{"formula": "Mg1 S1 Se2 Zn2", "sg": "I-4m2", "case": "P substituting for Se, 1/10 substitution", "xc": "DFT-r2SCAN", "cell spin magnetic moment [Bohr magnetons]": 1, "maximum atom-resolved spin moment [Bohr magnetons]": 0.394}
{"formula": "Ba3 Fe2 Nb1 O9", "sg": "P-3m1", "case": "neutral vacant Fe site, 30-atom host supercell", "xc": "DFT-HSE06", "cell spin magnetic moment [Bohr magnetons]": 10, "maximum atom-resolved spin moment [Bohr magnetons]": 3.486}
{"formula": "AgC2N2H4S", "sg": "P-1", "case": "Cd substituting for Ag, 1/6 substitution", "xc": "DFT-r2SCAN", "cell spin magnetic moment [Bohr magnetons]": 1, "maximum atom-resolved spin moment [Bohr magnetons]": 0.147}
{"formula": "CaIrO3-type magnesium metasilicate", "case": "Ti substituting for Mg, 1/10 substitution", "xc": "DFT-PBEsol", "cell spin magnetic moment [Bohr magnetons]": 2}
{"formula": "LiFeW2O8", "sg": "C2/c", "case": "Ni substituting for Fe, 1 in 4", "xc": "r²SCAN+rVV10", "remark": "not the ground state", "cell spin magnetic moment [Bohr magnetons]": 16, "maximum atom-resolved spin moment [Bohr magnetons]": 4.023}
{"formula": "Mg2 S3 Te1 Zn2", "sg": "P3m1", "case": "neutral F at an interstitial site, 32-atom host supercell", "xc": "DFT (LDA)", "remark": "doubtful: the moment doesn't fit the electron count, so bands are partly filled on this k-mesh", "cell spin magnetic moment [Bohr magnetons]": 0.561, "maximum atom-resolved spin moment [Bohr magnetons]": 0.103}
{"formula": "Al1 Mg1 Rh1 Zr1", "sg": "F-43m", "case": "neutral Rh-on-Mg antisite defect, 32-atom host supercell", "xc": "DFT-r2SCAN", "cell spin magnetic moment [Bohr magnetons]": 1, "maximum atom-resolved spin moment [Bohr magnetons]": 0.450}
{"formula": "mcbirneyite (copper(II) orthovanadate)", "case": "Re substituting for vanadium, 1/4 substitution", "xc": "DFT-r2SCAN", "cell spin magnetic moment [Bohr magnetons]": 4, "maximum atom-resolved spin moment [Bohr magnetons]": 0.609}
{"formula": "At1 La1 S1", "sg": "R-3m", "case": "As substituting for S, 1/8 substitution", "xc": "MS1", "cell spin magnetic moment [Bohr magnetons]": 1, "maximum atom-resolved spin moment [Bohr magnetons]": 0.276}
{"formula": "SrCa5S6", "sg": "C2/m", "case": "As substituting for S (site 2 of 2), 1 in 24", "xc": "DFT-r2SCAN", "cell spin magnetic moment [Bohr magnetons]": 1}
{"formula": "Co1 Fe4 Pt3", "sg": "C2/m", "case": "Ag substituting for Pt (next to 4 Co and 8 Fe), 1/12 substitution", "xc": "optB86b-vdW", "remark": "doubtful: the cells may differ in a second way, such as a distortion that only some of them made, so their differences needn't come from the stated change", "cell spin magnetic moment [Bohr magnetons]": 56.36, "maximum atom-resolved spin moment [Bohr magnetons]": 2.892}
{"formula": "Fr1 Rb3 Se2", "sg": "P-4m2", "case": "neutral vacant Rb site (site 1 of 3), 24-atom host supercell", "xc": "MS-B86bl", "cell spin magnetic moment [Bohr magnetons]": 0.994, "maximum atom-resolved spin moment [Bohr magnetons]": 0.098}